amorphous InGaZnO4 of low density (4.75 g/cm³), O atom (bonded to 1 Ga and 2 Zn; 3.34 Å from the defect) at two interstitial H from a split H2 (charge 0; as one H on metal and a hydroxyl; the metals nearest to either H are In at 1.7 Å, Zn at 2.4 Å, Zn at 2.4 Å, In at 2.8 Å and Zn at 3.4 Å) | DFT-r2SCAN (remark: not checked against measurements; a learned potential made the glass; the structure isn't a minimum in HSE06; with the core hole its sign may differ) | O 1s BE shift (initial state only) vs. mean O BE of the defect-free film: 0.26 eV | change in the atom's initial-state O 1s binding energy on introducing the defect: 0.15 eV
gaseous YCl3(py), name: trichloro(pyridine)yttrium | ωB97M-V//ωB97X-D3(BJ) | proportion of C 2p character in the extra electron's orbital in the optimised anion structure: 71 % | proportion of N 2p character in the extra electron's orbital in the optimised anion structure: 22 % | excess-electron orbital RMS radius (optimised anion): 2.0 Å
monolayer MoTe2 with an adsorbed Nb_2 cluster, unreacted on the surface | rev-vdW-DF2 (remark: the same calculation in r2SCAN+rVV10 missed its lab check; rests on an intact structure that is metastable against reacting with the surface; the heaped form may be barely stable, or a saddle; the flat form isn't level) | heaped or upright minus flat-lying energy difference: 0.72 eV
Si–Si bond rupture on H₂O attack in aqueous medium (silicon represented by the cluster Si(OH)3–SiF3), pure water, 3 explicit water molecules added, via the associative pathway | ωB97M-V/SMD//B3LYP-D4 (remark: this method missed its lab check) | ΔEel(separated reactants → reactant complex): -45.5 kJ/mol | TS1 electronic energy relative to the free reactants (Si-O bond forms): -24.3 kJ/mol | electronic energy of adduct IM1 with respect to the separated reactants: -30.9 kJ/mol | Eel(TS2) − Eel(separated reactants) for Si-Si cleavage and H transfer: 5.9 kJ/mol | electronic energy of IM2 (bond cleaved, new group attached to the centre) with respect to the isolated reactants: -46.5 kJ/mol | electronic energy change from the separated reactants to transition state 3 (hydrogen transfer): -34.2 kJ/mol
pristine Mo(110), band of the in-plane vibration of H bonded to three Mo (mixed with the up-and-down vibration of H bonded to three Mo; the lower in wavenumber of 2 such; one mode per cell) at the reacting site after the step AlHMe2 → AlMe2* + H*, 1.1 nm² per periodic cell | DFT-PBEsol (remark: such values missed their lab check in r2SCAN+rVV10; the product may have lower forms) | harmonic frequency: 691 cm^-1
the reaction RuCl2(CO)3* → RuCl2(CO)2* + CO* on Ru/Si-terminated CsCl-type RuSi(110) precovered with 5.1 Cl per nm², 0.97 nm² cell | harmonic transition-state theory on r2SCAN+rVV10//rev-vdW-DF2 (remark: the same calculation in rev-vdW-DF2 missed its lab check on clean surfaces' barriers; the surface itself rearranges; an adsorbed state may be short-lived; the saddle has no imaginary mode on a rigid slab; the layer rearranges into a higher form than its reference, and a lower one may exist; may be too fast, as any rise to the separated fragments isn't counted) | log10 k_fwd (s⁻¹) at 200 °C: 5.5 | log10 k_fwd (s⁻¹) at 300 °C: 6.7 | log10 k_fwd (s⁻¹) at 400 °C: 7.5
amorphous In-Ga-Zn oxide (In:Ga:Zn = 2:3:1), Ga atom (bonded to 4 O; 3.14 Å from the defect) at an O vacancy holding two H (charge 0; as two H on metals; the missing O was bonded to 1 In and 2 Ga; nearest metals Ga at 1.8 Å, In at 2.2 Å, Ga at 2.4 Å, Ga at 3.4 Å and Ga at 3.8 Å) | DFT-r2SCAN (remark: such values missed their lab check; a learned potential made the glass) | nuclear quadrupole coupling constant C_Q of ⁷¹Ga: 9.0 MHz | quadrupolar asymmetry parameter ηQ: 0.24
CdTe, F_Te, charge +1, atom: Cd with 3 Te at 2.76 Å, 4.1 Å from the defect | r2SCAN ΔSCF (remark: such values missed their lab check, which had only other elements) | binding-energy shift of the Cd 3d photoemission peak from its position in the defect-free material: 0.72 eV | initial-state component of the cadmium 3d XPS chemical shift, referenced to the defect-free host: 0.63 eV | final-state contribution to the Cd 3d core-level shift relative to the perfect crystal: 0.09 eV
zinc-blende GaAs [F-43m], Mg on Ga's site next to a vacancy of As, in its lowest form at each charge | DFT-r2SCAN (remark: the spin is unsure) | lowest eigenvalue of the elastic dipole tensor in charge state -2, with the Fermi level at the VBM (positive for lattice expansion): -14.7 eV | middle eigenvalue of the elastic dipole tensor, charge state -2, EF at the valence band maximum (positive for lattice expansion): -12.2 eV | highest principal component of the elastic dipole tensor, P_max (charge state -2, Fermi level at the valence band maximum, positive for expansion of the host): -0.1 eV
F absorbed interstitially just beneath the RuAl(110) surface with Al/Ru termination, least strongly bound atom of the F adlayer (5.3 nm⁻², 4 per cell), lowest-energy site at a depth of up to 2.15 Å, other adatoms remaining on the surface | rev-vdW-DF2 | maximum host-atom displacement induced by all F atoms in the cell: 0.55 Å | total strain energy of the substrate in the simulation cell, arising from all its F atoms: 2.93 eV
a-GaZnO (Ga:Zn = 2:1), Ga atom (bonded to 4 O; 3.30 Å from the defect) at an O vacancy holding one H (charge -1; as H on metal; the missing O was bonded to 2 Ga and 1 Zn; nearest metals Ga at 1.8 Å, Ga at 1.9 Å, Ga at 3.1 Å, Ga at 3.1 Å and Zn at 3.3 Å) | HSE06 on r2SCAN geometries (remark: such values missed their lab check; a learned potential made the glass; metals trap two of the electrons) | nuclear quadrupole coupling constant C_Q of ⁷¹Ga: 30.4 MHz
amorphous multicomponent oxide with In, Ga and Zn cations in a mole ratio of 3:2:1, Ga atom (bonded to 4 O; 3.77 Å from the defect) at an O vacancy holding one H (charge +1; as H on metal; the missing O was bonded to 1 In, 1 Ga and 1 Zn; nearest metals Ga at 1.8 Å, Zn at 1.9 Å, In at 2.3 Å, Ga at 3.2 Å and Ga at 3.5 Å) | LAK on r2SCAN geometries (remark: such values missed their lab check; a learned potential made the glass) | nuclear quadrupole coupling constant C_Q of ⁷¹Ga: -18.3 MHz
monoclinic HfO2 [P2_1/c], La_Hf-Ta_Hf pair, charge +1, spin 1/2, about C1 symmetry, nucleus: O with 2 Hf at 2.04 to 2.09 Å, 1 O at 2.09 Å and 1 La at 2.35 Å, with the most spin | DFT-HSE06 | isotropic ¹⁷O HFCC: -57.7 MHz | axial component of the ¹⁷O hyperfine tensor, (A∥ − A_iso)/2: -78.7 MHz | ¹⁷O nuclear quadrupole coupling e²Qq/h: -7.81 MHz | electric field gradient asymmetry parameter: 0.34 | spin density integrated over the atom's Voronoi cell: 0.473 electrons | s-orbital spin population in the atom's PAW sphere: 0.010 electrons
amorphous multicomponent oxide with In, Ga and Zn cations in a mole ratio of 1:1:4, O atom (bonded to 4 Zn; 2.59 Å from the defect) at interstitial H (charge -1; as H on metal; nearest metals Zn at 1.8 Å, Ga at 1.8 Å, Zn at 2.2 Å, Zn at 2.5 Å and Zn at 2.7 Å) | LAK on r2SCAN geometries (remark: such values missed their lab check; a learned potential made the glass; usually not the lowest form at this charge) | ¹⁷O QCC (C_Q): 1.66 MHz
a-InZnO (In:Zn = 2:1), O atom (bonded to 4 In; 3.65 Å from the defect) at an O vacancy holding one H (charge -1; as H on metal; the missing O was bonded to 3 In and 1 Zn; nearest metals In at 1.9 Å, In at 2.1 Å, In at 2.6 Å, Zn at 2.7 Å and In at 2.9 Å) | LAK on r2SCAN geometries (remark: such values missed their lab check; a learned potential made the glass; it may ionize in a larger cell; metals trap two of the electrons, and in HSE06 such forms are almost never as stable as charge +1) | ¹⁷O QCC (C_Q): 1.64 MHz
Si(111) slab with H atoms on the remaining surface sites, band of the Si-H stretch of SiH bonded to three Si (2 modes per cell) beside the reacting site before the step B2H6(g) → BH3* + BH3(g) (at two neighbouring top atoms (bare Si and bare Si)), 1.2 nm² per periodic cell | r2SCAN+rVV10 (remark: not checked against measurements) | infrared intensity per cell for polarization perpendicular to the surface: 28 km/mol
NH3(ads) → NH2(ads) + H(ads) on Ru(10-15) with 1.2 nm⁻² of preadsorbed 2,4-dimethylpentadienyl, 1.69 nm² cell, dmpd: 2,4-dimethylpentadienyl | rev-vdW-DF2 (remark: this method missed its lab check on clean surfaces' barriers; any barrier to entering the layer is left out) | TS energy vs. gas-phase reactant: -0.32 eV
monoclinic Ga2O3, Cd_Ga, charge 0, spin 1/2, on the Ga site with 6 O at a mean 2.00 Å, about C1 symmetry, nucleus: Ga with 4 O at 1.82 to 1.88 Å, 1.88 Å from the atom with the most spin | r2SCAN on HSE06 geometries | CQ(⁶⁹Ga): 14.9 MHz | spin density integrated over the atom's Voronoi cell: -0.003 electrons
the aqueous cleavage of the Ge-O bond of Ge(OH)-OGeOH (a cluster model of GeO) by HF2⁻, 3 further explicit waters, etchant at 1 mol/L, associative path | LC-ωPBE-D3(BJ)/SMD//B3LYP-D4 (remark: this method missed its lab check; no saddle was found, so a constrained structure stands in for it; in ωB97M-V/SMD it lies below a neighboring minimum, so is no barrier from that side) | Gibbs energy of activation for TS1 measured from the separated reactants (Ge-F formation and H transfer, 25 °C): 28.0 kJ/mol
single interstitial Sn atom in a-Zr41Si11N48, largest interstitial voids as initial sites, relaxed, arithmetic mean over sites | PBEsol on r2SCAN geometries (remark: not checked against measurements; a learned potential made the glass) | solution energy with respect to elemental bulk Sn: 0.97 eV
amorphous multicomponent oxide with In, Ga and Zn cations in a mole ratio of 5:1:6, In atom (with a share of the trapped electrons; neighbours O at 2.11, 2.14, 2.23 and 2.51 Å; nearest metal Zn at 2.83 Å; 1.56 Å from the defect) at an O vacancy with one H 3.3 Å away (charge -1; as H on metal; the missing O was bonded to 2 In and 2 Zn; the metals nearest to the vacant site are In at 1.6 Å, Zn at 1.8 Å, Zn at 2.0 Å, Zn at 2.3 Å and Zn at 3.6 Å) | DFT-r2SCAN (remark: a learned potential made the glass; it may ionize in a larger cell; metals trap two of the electrons, and in HSE06 such forms are almost never as stable as charge +1) | s-electron gain inside the atomic sphere vs. the same atom with no defect: 0.13
In 2-atom cluster supported on TiN(111) with a complete NH layer occupying the next layer of N sites, unreacted on the surface | r2SCAN+rVV10 (remark: this method missed its lab check; the heaped form may be barely stable, or a saddle; an idealized termination) | heaped or upright minus flat-lying energy difference: 0.91 eV
diamond (C), O_C-O_C pair, charge +1, spin 1/2, about Cs symmetry, nucleus: C with 4 C at 1.54 to 1.55 Å, 2.51 Å from the atom with the most spin, mean of 2 alike | DD-PBE0 on HSE06 geometries | A_iso(¹³C): 13.7 MHz | ¹³C anisotropic hyperfine parameter b (A∥ = a + 2b): 1.38 MHz | spin density integrated over the atom's Voronoi cell: 0.010 electrons
GaP (F-43m) with Be replacing 1.56% of the Ga atoms (3.9×10²⁰ cm⁻³), periodically repeated neutral dopants, lattice constants fixed at the undoped r2SCAN values, no SOC | LAK on r2SCAN geometries (remark: not checked against measurements) | CBM-referenced L-valley energy of the dopant-free host: 0.229 eV | change in L-valley energy upon doping, measured from the conduction band edge: -0.004 eV | undoped-host Γ-valley offset EΓ − Ec: 0.660 eV | change with doping in the energy of the zone-centre valley relative to the conduction band edge: -0.006 eV
monoclinic ZrO2, Ga_Zr, total magnetization (μB): 1 for q = 0, 0 for q = -1 | HISS (remark: the same atoms are lower as another defect) | total mass-weighted distortion ΔQ (0/-1): 3.50 amu^½ Å | maximum displacement of any atom between the q = 0 and q = -1 geometries: 0.31 Å
initially bare tetragonal SrTiO3(001), TiO2-ended, after replacing 7.4 O per nm² by S, 1.21 nm² slab cell | r2SCAN+rVV10 (remark: a rebuilt layer, which a real surface needn't reach; from a provisional projection) | mean Sr–O back-bond ICOHP on the unmodified surface (bonds that stay intact, surface Sr later lifted and bonded to 4 added S): -0.69 eV | mean ICOHP after surface treatment for the intact strontium–oxygen back bonds of a lifted surface Sr attached to 4 added S: -0.86 eV
ordered Hf0.5Zr0.5O2 [Pc], C_O-H_i pair, O site, 2 Hf + 2 Zr neighbours at a mean 2.19 Å, net moment 1 μB at charge -2 and 0 μB at charge -3, metastable form at charge -2 | DFT-HSE06 (remark: one charge is never the lowest (negative U); such barriers missed their lab check, and real ones can be far lower) | classical thermal barrier for electron capture from the 1D configuration-coordinate model, starting charge state -2: 0.75 eV | Marcus barrier for electron capture in charge state -2: 0.76 eV
α-cristobalite SiO2(101) with 4.9 single silanols per nm², reaction O-H* + SiMe3(OMe) + NH3 → O-SiMe3* + MeOH + NH3 (first ligand exchange), 1.63 nm² cell | ωB97M-V//r2SCAN+rVV10 with a CCSD(T) cluster correction (remark: r2SCAN+rVV10 missed its lab check on barriers; a higher saddle may lie on the way; a lower path may exist; the saddle covers only a later part of the step; the saddle covers only part of the step) | reverse barrier from the adsorbed products: 1.27 eV
C on O's site with added H near the interface of amorphous HfO2 on amorphous In2O3, 2.3 Å into the amorphous In2O3 from interface 1 | DFT-r2SCAN (remark: one site in one model; one charge is only metastable; the glass itself may hold the carrier; the passivant doesn't stay bonded at the defect; a nearby site is lower; a lower state of another sort isn't counted; includes a wider rearrangement of the stack; an unsure charge correction; its depth differs with its charge; the same calculation in HSE06 missed its lab check) | ε(+7/+5) − E_VBM, a-In2O3: 2.07 eV
Al [Fm-3m], vacancy-assisted Be migration, replacing aluminum, with an aluminum-site vacancy as its partner | DFT-r2SCAN | magnetic moment of Be in the lowest-energy state: 0 μ_B | defect relaxation volume in the ground state: -10.5 Å3 | minimum Be-Al distance in the ground state: 2.75 Å
amorphous multicomponent oxide with In, Ga and Zn cations in a mole ratio of 2:1:3, Zn atom (bonded to 4 O; to 3 O without the defect; 3.43 Å from the defect) at an O vacancy (charge +2; the missing O was bonded to 1 Ga and 2 Zn; nearest metals Zn at 2.0 Å, Ga at 2.4 Å, Zn at 2.7 Å, Zn at 2.8 Å and Ga at 3.3 Å) | DFT-r2SCAN (remark: such values missed their lab check; a learned potential made the glass; includes a lasting rearrangement of the glass) | zinc-67 quadrupolar coupling C_Q: 38.2 MHz | quadrupolar asymmetry parameter ηQ: 0.14
In2O3 glass, reaction In-O + NH3 → In-NH2 + H-O of one molecule with one In-O bond, average of 3 typical bonds | rev-vdW-DF2 on r2SCAN+rVV10 geometries (remark: the same calculation in r2SCAN+rVV10 missed its lab check on reaction energies; a learned potential made the glass; the search is unsure in glasses with a metal; at some sites the attacked bond doesn't fully break; at some sites it includes a lasting rearrangement of the glass) | reaction energy ΔE referenced to the isolated molecule and the bare glass, negative if favorable: 2.09 eV